Computed values

Calculations on a neutral tellurium-site vacancy (site 2 of 6) in Mg2Zn5STe6 [R3m, #160] (pure-element reservoirs, 42-atom supercell) with HSE06 (remark: doubtful: it includes the strain energy of another functional's geometry) yield a formation energy E_f of 3.0 eV.